Crystal  Symmetry  Theory  Result
AlZnHf  Imma  r2SCAN  elastic constant (C11) 254 GPa; elastic constant (C12) 70.7 GPa; elastic constant (C13) 68.2 GPa; elastic constant (C22) 246 GPa; elastic constant (C23) 48.7 GPa; elastic constant (C33) 259 GPa
ZnFr3F6  Fm-3m  r2SCAN  site moments (Zn) 0.25 μB; site moments (F) 0.12 μB
NpAg2Rb2S4  C2/m  r2SCAN+rVV10  field gradient Vzz (Rb) -2.86 ×10²¹ V/m²; field gradient's asymmetry (Rb) 0.11; quadrupole coupling size (Rb) 9.23 MHz; highest NQR line (Rb) 4.63 MHz; field gradient Vzz (Ag) 1.82 ×10²¹ V/m²; field gradient's asymmetry (Ag) 0.47
SnPtSm  Pnma  r2SCAN  colour CIELAB (L*) 71; colour CIELAB (a*) 5; colour CIELAB (b*) 2; colour CIELAB (C*) 5
NiLa6Ge2  P-62m  r2SCAN  mean Bader basin volume (La) 26.9 Å³; mean Bader basin volume (Ni) 26.2 Å³; mean Bader basin volume (Ge) 33.4 Å³
Ga5InBa5  P-6m2  r2SCAN  resistivity times mean free path along worst axis 53.9 ×10⁻¹⁶ Ω m²
Ag5PdLa6  Cmmm  r2SCAN  mean Bader basin volume (La) 24.5 Å³; mean Bader basin volume (Pd) 30.2 Å³; mean Bader basin volume (Ag) 29.9 Å³
Ga4Pd3La2Si  P-4m2  r2SCAN  field gradient Vzz (La) 6.13 ×10²¹ V/m²; field gradient's asymmetry (La) 0.85; quadrupole coupling size (La) 30.5 MHz; highest NQR line (La) 6.03 MHz; field gradient Vzz (Si) -3.90 ×10²¹ V/m²; field gradient's asymmetry (Si) 0.00